## cyclo[C(CC)CCHCHCHCH]_ads → cyclo[C(CC)CCCHCHCH]_ads + H_ads at the ruthenium (10-15) surface
optB88-vdW//rev-vdW-DF2 results
remark: the same calculation in rev-vdW-DF2 missed its lab check
activation energy from the adsorbed reactant: 0.73 eV

## *MoO2Br2 → *MoOBr2 + *O over Mo(321)
RPBE//rev-vdW-DF2 results
remark: it probably has a faster way to split; further bonds break past the saddle
activation energy from the adsorbed reactant: 0.22 eV
transition-state level on the energy profile, with the gas-phase reactant as zero: -4.19 eV

## *CH3OH → *CH2OH + *H over Ir(111)
r2SCAN+rVV10//rev-vdW-DF2 results
remark: the same calculation in rev-vdW-DF2 missed its lab check
activation energy from the adsorbed reactant: 0.75 eV
transition-state level on the energy profile, with the gas-phase reactant as zero: -0.15 eV

## the reaction CH2OH* → HCHO* + H* on Ni/Si-terminated NiSi(111)
optB88-vdW//rev-vdW-DF2 results
remark: the same calculation in rev-vdW-DF2 missed its lab check
activation energy from the adsorbed reactant: 0.36 eV

## dissociation of adsorbed BBB into B2* and B* on Al-terminated Al3Ti(110)
rev-vdW-DF2 results
remark: this method missed its lab check; the surface itself rearranges; the saddle has no imaginary mode on a rigid slab
activation energy from the adsorbed reactant: 1.29 eV

## dissociation of adsorbed SiBrCl into SiBr* and Cl* on Si-terminated Mo3Si(110)
RPBE//rev-vdW-DF2 results
activation energy from the adsorbed reactant: 0.48 eV

## decomposition SiHCl2* → SiHCl* + Cl* over MnP-structured RhSi (011), Si termination, axes b < a < c
r2SCAN+rVV10//rev-vdW-DF2 results
remark: the same calculation in rev-vdW-DF2 missed its lab check
activation energy from the adsorbed reactant: 0.06 eV

## decomposition of adsorbed CH2C(O)CHNCHO to adsorbed OCHNCHCO and adsorbed CH2 on the Cu(111) surface
r2SCAN+rVV10//rev-vdW-DF2 results
remark: the same calculation in rev-vdW-DF2 missed its lab check; the top lies below the separated reactants or products
activation energy from the adsorbed reactant: 1.39 eV

## splitting of Sc(C2H4)I2* into ScI2* + C2H4* on the mixed aluminum/scandium-terminated Al3Sc(111) surface
optB88-vdW//rev-vdW-DF2 results
remark: the same calculation in rev-vdW-DF2 missed its lab check
activation energy from the adsorbed reactant: 0.48 eV

## reaction AlH(N(CH3)2)2* → AlH(N(CH3)2)* + N(CH3)2* on Al/Ni-terminated NiAl(110)
optB88-vdW//rev-vdW-DF2 results
remark: the same calculation in rev-vdW-DF2 missed its lab check
activation energy from the adsorbed reactant: 1.20 eV
transition-state level on the energy profile, with the gas-phase reactant as zero: -1.45 eV

## N2* → 2 N* on F-precovered Rh(111) (11.9 F/nm²), surface cell area 1.01 nm²
RPBE//rev-vdW-DF2 results
remark: the layer rearranges into a higher form than its reference, and a lower one may exist; the reactant is unbound in this method, so this means little
activation energy from the adsorbed reactant: 5.21 eV

## SiH2Cl(ads) → SiH2(ads) + Cl(ads) on tetragonal MoSi2(110) (Mo/Si termination)
r2SCAN+rVV10//rev-vdW-DF2 results
remark: the same calculation in rev-vdW-DF2 missed its lab check
activation energy from the adsorbed reactant: 0.07 eV

## dissociation of adsorbed CH3C(CH2)C(CH2)CH2 into CH2C(CH2)C(CH2)CH2* and H* on Al-terminated RuAl(100)
RPBE//rev-vdW-DF2 results
remark: the barrier may be too low, as DFT didn't follow the whole path
activation energy from the adsorbed reactant: 0.98 eV